DFT results

When a Ga atom (bonded to 4 O; 3.62 Å from the defect) at an O vacancy (charge 0; the missing O was bonded to 2 In and 1 Zn; nearest metals In at 1.8 Å, In at 1.8 Å, Zn at 2.9 Å, Zn at 3.4 Å and Ga at 3.6 Å) in non-crystalline InGaZnO₄ is calculated with LAK on r²SCAN geometries (remark: such values missed their lab check; a learned potential made the glass), the NQCC C_Q for Ga-71 is 16.0 MHz.
We ran LAK on r²SCAN geometries on a Ga atom (bonded to 5 O; 3.46 Å from the defect) at interstitial H (charge -1; as a hydroxyl; nearest metals Ga at 2.4 Å, Ga at 2.5 Å, Ga at 2.5 Å, Ga at 2.6 Å and Ga at 2.7 Å) in non-crystalline Ga₂O₃ (remark: such values missed their lab check; a learned potential made the glass; metals trap two of the electrons, and in HSE06 such forms are almost never as stable as charge +1; includes a lasting rearrangement of the glass) and found that its NQCC C_Q for Ga-71 is 16.7 MHz.